Compound	Symmetry	System	Theory	Remark	Result
IrAl<sub>3</sub>	P6<sub>3</sub>/mmc	Co on the Ir site, dopant: Co, 25%	rMGGAC	-	density of electronic states g(E) within roughly 0.4 eV on either side of the Fermi level 0.181 states/eV per atom
CaAgCu<sub>4</sub>	F-43m	Na on the Ca site, 1 in every 4 substituted	r²SCAN	-	substitution energy E<sub>sub</sub> 1.05 eV
Sc5PtPd2	Fmmm	neutral Sc-on-Pt antisite, 32-atom cell, from the pure elements	PBEsol	doubtful: it relaxed to a cell whose proportions differ from the given one's by over 8%	E<sub>form</sub> 3.32 eV
FrCrSe2	-	(11-20) film, about 8 Å thick (on the ordered crystal's own axes)	r²SCAN	-	calculated E<sub>gap</sub> 0.41 eV
CdZn<sub>2</sub>S<sub>2</sub>Se	R3m	neutral vacancy on the Zn sublattice (next to 3 S and 1 Se), 24-atom supercell, elemental reference states	LDA	-	E<sub>form</sub> 3.17 eV
Ta<sub>2</sub>NbO<sub>6</sub>	P4<sub>2</sub>/mnm	neutral vacancy on the Ta sublattice, 36 atoms per supercell	r²SCAN	-	density of electronic states g(E) within roughly 0.4 eV on either side of the Fermi level 0.233 states/eV per atom
Zr<sub>3</sub>Ta<sub>3</sub>Al<sub>2</sub>C<sub>4</sub>	P3m1	Sn on the Al site (next to 6 Al, 3 Ta and 3 Zr), 1 in every 6 substituted	MACE-MPA-0 (machine-learned potential)	-	substitution energy E<sub>sub</sub> 0.05 eV
HfMn<sub>4</sub>As<sub>2</sub>	P4<sub>2</sub>/mnm	(001) slab, 9.4 Å thick film	r²SCAN	-	magnetic moment per atom 1.47 μB/atom
Ta2W2Ir	I4/mmm	-	r2SCAN+rVV10+SOC	-	density of electronic states g(E) within roughly 0.4 eV on either side of the Fermi level 0.698 states/eV per atom
Ti<sub>2</sub>ZnSb<sub>3</sub>	P-4m2	neutral Zn-on-Sb antisite defect (5-fold site), 24 atoms per supercell	LDA	-	density of electronic states g(E) within roughly 0.4 eV on either side of the Fermi level 0.709 states/eV per atom
BaCuTeO<sub>6</sub>	P312	-	SevenNet-0 (machine-learned potential)	-	lowest optical-branch frequency at the BZ center (negative for an imaginary mode) 85.15 cm^-1
Sr<sub>3</sub>HfV<sub>2</sub>O<sub>9</sub>	P-3m1	Cr on the vanadium site, 1 in every 4 substituted	BEEF-vdW	-	density of electronic states g(E) within roughly 0.4 eV on either side of the Fermi level 0.255 states/eV per atom; degree of spin polarisation around E<sub>F</sub> 37.37 %; total magnetization of the cell 4.824 Bohr magnetons; largest local spin magnetic moment μ<sub>spin</sub> 2.504 Bohr magnetons
Ge<sub>9</sub>Si<sub>5</sub>	Cm	neutral Si-on-Ge antisite defect (site 8 of 9), 42-atom cell, Si-rich growth conditions	r²SCAN	-	E<sub>form</sub> 0.03 eV
CoPt<sub>2</sub>Pd	R-3m	-	PET-OMat-S (machine-learned potential)	without LO-TO splitting	maximum zone-center phonon frequency (no LO-TO splitting) 248 cm^-1
D024 ZrPd3	P63/mmc	-	rev-vdW-DF2	-	density of electronic states g(E) within roughly 0.4 eV on either side of the Fermi level 0.205 states/eV per atom
GdCd3	P63/mmc	(10-10) surface, 11.4 Å film	HSEsol	-	calculated E<sub>gap</sub> 0.00 eV